Calculations on an O atom (bonded to 4 In; to 3 In without the defect; 3.45 Å from the defect) at interstitial H (charge -1; as a hydroxyl; nearest metals Ga at 2.4 Å, In at 2.6 Å, Ga at 2.8 Å, In at 3.0 Å and In at 3.1 Å) in amorphous indium gallium oxide with an atomic In:Ga ratio of 2:1 with HSE06 on r²SCAN geometries (remark: such values missed their lab check; a learned potential made the glass; metals trap two of the electrons, and in HSE06 such forms are almost never as stable as charge +1) yield a ¹⁷O quadrupolar coupling constant C_Q of 2.69 MHz. Calculations on F at a subsurface interstitial site of Si-terminated ZrSi2(021) (axes c < a < b, the most weakly bound atom of an adsorbed layer of 4.9 F atoms/nm² (3 per cell), with the others left on the surface, most stable site up to 2.58 Å deep) with RPBE on rescaled rev-vdW-DF2 geometries (remark: the same calculation in rev-vdW-DF2 missed its lab check on pure metals; metastable, as a structure with another adatom moved lies lower) yield an energy relative to the F adatom of 3.01 eV. Calculations on the reaction MgI* + F* + HI(g) → MgI2* + HF(g) at a top Mg atom (originally bonded to 5 F) on (110)-oriented MgF2 surface (cell area 1.58 nm²) with ωB97M-V//r²SCAN+rVV10 (remark: not checked against measurements; a state may be metastable) yield a ligand-uptake reaction energy of 1.19 eV. Calculations on a C atom (in C2H6N; bonded to 3 H and N; one of 2 alike) of the adsorbed product of the step Zr(NMe2)4 → Zr(NMe2)3* + NMe2* on clean (10-10) surface of wurtzite ZnO (θ = 0.75 nm⁻²) with HSE06 ΔSCF on r²SCAN+rVV10 geometries (remark: its lab check passed, but had no case like this; the product may have lower forms) yield a C 1s BE (vs. E_vac of the adsorbate-free surface, one-point calibration to experiment) of 290.22 eV. Calculations on the reaction of W(OH)Br4 with H2O to form W(OH)2Br3 and HBr in the gas phase with ωB97X-D3(BJ) yield a ΔS_rxn at 298 K and 1 bar of -4.8 J/(mol K) and a change in zero-point energy on reaction of -5.6 kJ/mol. Calculations on the gas-phase oxidative addition Ir(C2H4)Cp + CH4 → IrH(C2H4)(CH3)Cp with ωB97X-D3(BJ) yield an atomic charge of Ir in the first reactant from Hirshfeld population analysis of 0.16 e, a C–H bond length (reacting bond, second reactant) of 1.10 Å, a Mayer bond order in reactant 2 of the C–H bond involved in the reaction of 1.00 and a Hirshfeld charge of the carbon atom in the second reactant of -0.17 e. Calculations on an O atom (bonded to 1 In and 2 Ga; 3.95 Å from the defect) at interstitial H (charge -1; as a hydroxyl; nearest metals Ga at 2.5 Å, Ga at 2.6 Å, Ga at 2.8 Å, Ga at 3.0 Å and Ga at 3.2 Å) in amorphous indium gallium oxide with an atomic In:Ga ratio of 1:5 with r2SCAN (remark: such values missed their lab check; a learned potential made the glass; metals trap two of the electrons, and in HSE06 such forms are almost never as stable as charge +1; includes a lasting rearrangement of the glass) yield a ¹⁷O quadrupolar coupling constant C_Q of 5.90 MHz and a quadrupolar asymmetry parameter ηQ of 0.55. Calculations on amorphous Ti30W45N25 (melt-quenched) with PBEsol (remark: its elements have begun to separate, so it may depend on the cell's size; a learned potential made the glass) yield a N-to-closest-N separation (typ.) of 2.74 Å, a N-to-closest-Ti separation (typ.) of 2.01 Å, a N-to-closest-W separation (typ.) of 2.06 Å, a Ti-to-closest-Ti separation (typ.) of 2.76 Å, a Ti-to-closest-W separation (typ.) of 2.73 Å and a W-to-closest-W separation (typ.) of 2.59 Å. Calculations on ZB AlN containing 8.33% zinc and 8.33% tin (cation basis) (fully relaxed, single Al40Zn4Sn4N48 SQS) with HSE06 on r²SCAN+rVV10 geometries (remark: not checked against measurements) yield a ΔE_VBM with respect to the wurtzite phase (aligned at anion sites) of 0.34 eV and a shift of the conduction band minimum from its wurtzite-phase value, referenced to the anions of 0.00 eV. With HSE06, we obtain for Ca on La's site next to a vacancy of La in hexagonal La2O3 (P-3m1) (in the lowest form on its migration path) (remark: the pair may not be bound; a rival form or path lies close; not checked against measurements) a lowest principal elastic dipole moment at charge -4 and EF = Ev (positive sign: defect expands the lattice) of 5.2 eV, an intermediate principal component of the defect elastic dipole in charge state -4, Fermi energy at the valence-band maximum, positive for a defect that expands the host of 11.5 eV and a P_max(q = -4, EF = E_VBM), largest eigenvalue of the elastic dipole tensor (positive = expansion) of 12.3 eV. Calculations on C(Ge)-Vac(Ge) in Ge (germanium) (at the measured lattice, charge -3, spin 1/2, about Cs symmetry, nucleus: Ge with 3 Ge at 2.50 to 2.51 Å, 4.12 Å from the atom with the most spin, mean of 2 alike) with HSE06 (remark: the isotropic part lacks core polarization) yield a ⁷³Ge A-tensor principal component with the smallest absolute value of -8.52 MHz, an intermediate-magnitude principal value of the ⁷³Ge hyperfine tensor of -8.67 MHz and a ⁷³Ge A-tensor eigenvalue of largest magnitude of -9.66 MHz. With r2SCAN, we obtain for Mg_Si substitutional defect at a 90° Shockley partial with C core in SiC (silicon carbide) (F-43m, cubic) (Burgers vector 1/6⟨112⟩, line along ⟨110⟩, glide plane (111), core structure: glide set, with the double-period reconstruction, one defect per 12.3 Å of line) (remark: not checked against measurements) a 0/-1 charge-state transition energy at the dislocation core, referenced to the bulk valence band edge of 0.91 eV, a -1/-2 charge-state transition energy at the dislocation core, referenced to the bulk valence band edge of 1.40 eV, a charge transition level ε(+1/0) in the bulk, relative to the VBM of 0.21 eV, a charge transition level ε(0/-1) in the bulk, relative to the VBM of 0.53 eV and a charge transition level ε(-1/-2) in the bulk, relative to the VBM of 1.00 eV. Calculations on a surface Hf atom (bonded to 5 O and F, and to Cl of the adsorbate; 3.4 Å below the adsorbate-free surface's top heavy atom) beside intact adsorbed AlCl3 on amorphous HfO2 with 6.7 F per nm² (coverage 0.84 per nm²) with HSE06 ΔSCF on r²SCAN+rVV10 geometries (remark: its lab check passed, but had no case like this; one small patch, and a learned potential made the glass; the surface is metastable, as it has a lower form; its calibration, in a metal, may not carry over; less sure for a transition metal in a compound) yield a Hf 4f7/2 BE (vs. E_vac of the adsorbate-free surface, one-point calibration to experiment) of 22.51 eV. With PBEsol on HSE06 geometries, we obtain for C(O)-Si(Zr) in baddeleyite (zirconium oxide) (charge +1, spin 1/2, on the O site with 4 Zr at a mean 2.21 Å, about C1 symmetry, nucleus: O with 3 Zr at 2.07 to 2.14 Å, 2.74 Å from the atom with the most spin) (remark: this charge is never the stable one) a ¹⁷O isotropic hyperfine coupling constant of -12.3 MHz, an A_dip(¹⁷O) (A∥ = A_iso + 2A_dip) of -3.67 MHz, a ¹⁷O CQ of -1.10 MHz and a net spin within the atom's Voronoi cell of 0.027 electrons. With HSE06, we obtain for Mg(Al)-Y(Al) in alpha-aluminium oxide (R-3c, rhombohedral) (charge 0, spin 1/2, about C1 symmetry, nucleus: O with 2 Al at 1.85 to 1.92 Å, 1 Mg at 2.00 Å and 1 Y at 2.11 Å, 2.22 Å from the atom with the most spin) a ¹⁷O principal hyperfine coupling constant (smallest in magnitude) of -12.3 MHz, a ¹⁷O A-tensor eigenvalue of intermediate magnitude of -12.6 MHz, a ¹⁷O principal hyperfine coupling constant (largest in magnitude) of -158 MHz and a core spin-polarisation contribution to A_iso(¹⁷O) of 40.2 MHz. With r2SCAN, we obtain for an In atom (bonded to 4 O; to 5 O without the defect; 2.36 Å from the defect) at an O vacancy (charge 0; the missing O was bonded to 2 In, 1 Ga and 1 Zn; nearest metals Zn at 1.6 Å, Ga at 1.7 Å, In at 2.4 Å, In at 2.6 Å and In at 3.5 Å) in amorphous oxide with a metal composition of In:Ga:Zn = 2:3:1 (remark: not checked against measurements; a learned potential made the glass; with the core hole its sign may differ) an initial-state In 1s core-level binding energy shift relative to the In average in the defect-free film of 0.82 eV and an initial-state indium 1s core-electron binding energy minus that of the same atom without the defect of 0.28 eV. Calculations on an O atom (bonded to 2 In and 2 Zn; 2.76 Å from the defect) at an O vacancy with one H 3.6 Å away (charge -1; as H on metal; the missing O was bonded to 1 In and 3 Zn; the metals nearest to the vacant site are In at 2.0 Å, Zn at 2.1 Å, In at 2.4 Å, In at 2.6 Å and Zn at 3.1 Å) in amorphous In-Zn oxide (In:Zn = 1:1) with HSE06 on r²SCAN geometries (remark: such values missed their lab check; a learned potential made the glass; it may ionize in a larger cell; metals trap two of the electrons, and in HSE06 such forms are almost never as stable as charge +1) yield a ¹⁷O quadrupolar coupling constant C_Q of 3.27 MHz. Calculations on interstitial N in wurtzite AlN (P63mc) (charge -3, Cs symmetry, local vibrational mode: the only one found about its light atoms, mainly a stretch of Al-N) with HSE06 at r²SCAN's lattice yield a harmonic wavenumber ν̃ of 970 cm^-1. With B2GP-PLYP-D3(BJ)//ωB97X-D3(BJ), we obtain for the gas-phase dissociative electron attachment e⁻ + MnCp(CO)2(CNMe) → MnCp(CO)2 + CNMe⁻ (as loosely held pieces) (CNMe: methyl isocyanide) (remark: not checked against measurements; the double hybrid and the other functionals disagree; a ground state's spin is unsure; spin-contaminated) an Eth (thermochemical, 0 K) of 3.40 eV. With HISS, we obtain for C on Ga's site with added H near the interface of Al2O3 on cation-terminated In0.5Ga0.5As(001) (In0.5Ga0.5As side, 2.9 Å from interface 1, i.e. the upper (001) face of In0.5Ga0.5As with cation termination meeting Al2O3) (remark: one site in one model; includes a wider rearrangement of the stack; not checked against measurements) a H binding energy at fixed charge state q = +1 (free-atom reference, positive = bound) of 2.86 eV. Calculations on the dissociation of adsorbed NH3 into adsorbed NH2 and H on CH2CHCH2-precovered Mo(321) (2.7 CH2CHCH2 per nm²) (A = 1.11 nm²) with rev-vdW-DF2 (remark: this method missed its lab check on clean surfaces' barriers; any barrier to entering the layer is left out) yield a transition-state energy referenced to the vapor-phase reactant of -0.25 eV. With r²SCAN+rVV10, we obtain for the Pt(111)/w-Al0.67Sc0.33N(0001)/Pt(111) capacitor in short circuit (8 cation planes thick, ordered alloy with zigzag chains of the rarer cation, fcc Pt strained to fit the film, abrupt single-domain model, with Hf in place of all the outermost cations at its top interface, polarized away from the top interface, at the interface that the polarization points toward) (remark: not checked against measurements) an interfacial separation (outermost film cations to first electrode plane) of 2.39 Å, a first-layer buckling of the electrode of 0.17 Å, an electrode Bader charge (half nearest the interface) of -5.07 e/nm², an average Bader charge per N atom in the film's outermost N layer of -2.17 e and a height of the film's outermost N atom relative to its last cation plane of -0.39 Å. With rev-vdW-DF2, we obtain for 4L WSe2 (AbA-CaC-BcB-CbC) (stacking sequence read from the bottom up, capital letters denote anions) (remark: not checked against measurements; sensitive to the choice of valence shells) a per-interface interlayer cohesive energy of 22.66 meV Å⁻². Calculations on V_O with NH added, near the amorphous HfO2/amorphous In2O3 interface (within non-crystalline In2O3, 1.3 Å from interface no. 1) with HISS (remark: one site in one model; a nearby site is lower; a lower state of another sort isn't counted; a lower structure may be missing; the passivant doesn't stay bonded at the defect; the defect moves or rebonds away from this site; includes a wider rearrangement of the stack; an unsure charge correction; its depth differs with its charge; not checked against measurements) yield a reaction energy for passivation with N2 and H2 molecules as sources and sinks of atoms (negative if exothermic), EF at mid-gap of amorphous In2O3 of -2.53 eV and a NH3 passivation energy with H2 as by-product, negative when exothermic, Fermi level mid-gap in amorphous In2O3 of -1.31 eV.